Computed values

r2SCAN run on rhombohedral F6 Ti1 Zn1 in R-3 finished: static permittivity = 9
PBEsol run on monoclinic Br1 Mg1 S2 Sb1 in C2/m finished: static permittivity = 24